A sheet of TiGePTe2 was studied in r2SCAN, where its density of states within about 0.2 eV of the Fermi level equals 0.369 states/eV per atom.

rock-salt scandium nitride [Fm-3m, no. 225] (uniaxial strain ∥ [110]: +1.2%) was studied in PBE, where its density of states within about 0.2 eV of the Fermi level equals 0.020 states/eV per atom, its energy relative to the unstrained cell equals 1.911 meV/atom and its uniaxial stress, positive in tension equals 4.415 GPa.